{"formula": "Mg5Rh4Ga2", "sg": "P-1", "case": "(001) face, 22.4 Å film", "xc": "r²SCAN+D3(BJ)-ATM+SOC", "average DOS within approximately ±0.2 eV of the Fermi level [states/eV per atom]": 0.315}